Calculated properties

hexagonal ordered CuAl0.5Ga0.5O2 (P-6m2, #187), 2 + 2 superlattice / r2SCAN / CBM effective mass: 0.68 m_e